DFT results

The band of the C-H stretch of CH3 bonded to N (the 3rd highest in wavenumber of 6 such; one mode per cell) at the reacting site after the step Hf(NMe2)4 → Hf(NMe2)3* + NMe2* on AlN(10-10), clean surface (0.9 nm² surface cell) was studied in HSE06-D3(BJ) (remark: the product may have lower forms), where its harmonic wavenumber equals 3116 cm-1.
Within r2SCAN, P on Si's site next to a vacancy of Hf in HfSiO4 in I41/amd (charge -3) is found to have a Bader charge of Hf (one atom 4.5 Å from the defect's centre) of 2.72 e and a Bader charge of O (mean over 2 atoms 4.5 Å from the defect's centre) of -1.48 e.
Within r2SCAN, a Ga atom (neighbours O at 1.76, 1.77 and 1.79 Å; nearest metal Zn at 2.84 Å; 2.59 Å from the defect) at an O vacancy (charge +2; the missing O was bonded to 1 Ga and 2 Zn; nearest metals Zn at 1.7 Å, Ga at 2.6 Å, Zn at 3.1 Å, Zn at 3.2 Å and Ga at 3.3 Å) in a-GaZnO (Ga:Zn = 1:2) (remark: not checked against measurements; a learned potential made the glass; without the cell's charged background, about 0.2 eV higher per unit of positive charge; with the core hole its sign may differ) is found to have an initial-state Ga 1s binding-energy shift (relative to its element's mean in the defect-free film) of 0.70 eV and an initial-state Ga 1s binding-energy shift (relative to the same atom without the defect) of 1.18 eV.
ScCp2Cl adsorbed on Al/Sc-terminated Al3Sc(111) precovered with 5.4 C2H5 per nm² (supercell area of 2.03 nm²) was studied in RPBE//rev-vdW-DF2 (remark: the same calculation in rev-vdW-DF2 missed its lab check on clean surfaces; it binds differently on the clean surface), where its change in adsorption energy from the clean surface (positive if weaker) equals 0.64 eV.
A Zn atom (bonded to 4 O at 1.94 to 2.07 Å) in a-GaZnO (Ga:Zn = 1:5) (undefected host, quenched structure no. 3) was studied in r2SCAN (remark: such values missed their lab check; a learned potential made the glass), where its quadrupole coupling C_Q of ⁶⁷Zn equals 33.3 MHz and its field-gradient asymmetry η equals 0.36.
the aqueous cleavage of the Ge-N bond of GeF3-NH2 (a cluster model of the oxidised surface of a nitride of Ge) by H2O2 (keeping its O-O bond) (3 further explicit waters, etchant at 1 mol/L, associative path) was studied in ωB97M-V/SMD//B3LYP-D4 (remark: this method missed its lab check; in ωB97M-V/SMD it lies below a neighboring minimum, so is no barrier from that side), where its Gibbs energy of the third transition state relative to the separated reactants (H transfer, 25 °C) equals -0.6 kJ/mol.
Within HSE06 on r2SCAN geometries, an O atom (bonded to 3 Ga at 1.85 to 1.86 Å) in a-InGaO (In:Ga = 1:5) (undefected host, quenched structure no. 7) (remark: such values missed their lab check; a learned potential made the glass) is found to have a quadrupole coupling C_Q of ¹⁷O of 6.99 MHz.
The strontium-fluorine pair (Sr_Zr–F_O) in monoclinic zirconium dioxide in No. 14 (charge 0, spin 1/2, on the O site with 3 Zr at a mean 2.09 Å, about C1 symmetry, nucleus: Sr with 1 F at 2.30 Å and 6 O at 2.32 to 2.48 Å, part of the defect, 2.38 Å from the atom with the most spin) was studied in HSE06 (remark: this charge is never the stable one), where its quadrupole coupling eQVzz/h of ⁸⁷Sr equals -66.0 MHz, its field-gradient asymmetry η equals 0.86, its net spin on the atom (in its Voronoi cell) equals 0.017 electrons, its net s spin on the atom (in its PAW sphere) equals 0.007 electrons, its net p spin on the atom (in its PAW sphere) equals 0.010 electrons and its net d spin on the atom (in its PAW sphere) equals 0.010 electrons.
As on Ga's site near the interface of pseudomorphic In0.5Ga0.5As on InP(001) (2.3 Å into the In0.5Ga0.5As from interface 1, at a site bonded to 4 As) was studied in TASK (remark: one site in one model; shallow levels aren't counted), where its stable charge with the Fermi level at the VBM of In0.5Ga0.5As equals 2 e and its stable charge with the Fermi level at the CBM of In0.5Ga0.5As equals 0.00 e.
The O atom (of those within 4 Å) whose 1s level changes most at an O vacancy (charge +2) in a-In–Ga–Zn–O with cation ratio In:Ga:Zn = 1:4:1 was studied in LAK ΔSCF on r2SCAN geometries (remark: not checked against measurements; a learned potential made the glass; without the cell's charged background, about 0.2 eV higher per unit of positive charge; most sites include a lasting rearrangement of the glass), where its core-level O 1s binding-energy shift (relative to its element's mean in the defect-free film, mean over the 3 sites where it's bonded to 2 In and 2 Ga) equals 0.29 eV, its core-level O 1s binding-energy shift (relative to its element's mean in the defect-free film, mean over the 5 sites where it's bonded to 1 In and 2 Ga) equals -0.11 eV and its core-level O 1s binding-energy shift (relative to its element's mean in the defect-free film, mean over the 3 sites where it's bonded to 1 In, 1 Ga and 1 Zn) equals -0.21 eV.
Within harmonic transition-state theory on RPBE//rev-vdW-DF2, AlH2(CH3)* → AlH(CH3)* + H*, Al/Cu-terminated η2-CuAl(001), axes b < c < a is found to have a log10 of the forward rate constant in s⁻¹ (200 °C) of 7.2, a log10 of the forward rate constant in s⁻¹ (300 °C) of 8.3, a log10 of the forward rate constant in s⁻¹ (400 °C) of 9.1, a log10 of the backward rate constant in s⁻¹ (300 °C, per site at unit coverages) of 8.8 and a log10 of the reaction probability per collision from the gas (300 °C) of 0.0.
The vacancy-silicon pair (V_O–Si_Hf) in polar orthorhombic hafnia in No. 29 (charge -1, spin 1/2, on the O site with 3 Hf at a mean 2.10 Å, about C1 symmetry, nucleus: O with 1 Si at 1.74 Å and 2 Hf at 2.07 to 2.20 Å, 1.74 Å from the atom with the most spin) was studied in r2SCAN on HSE06 geometries (remark: the electron may be partly the host's own; in a test radical the isotropic part was over 25% off the all-electron value), where its isotropic ¹⁷O hyperfine coupling a equals -10.9 MHz and its axial ¹⁷O hyperfine coupling b (A∥ = a + 2b) equals -4.09 MHz.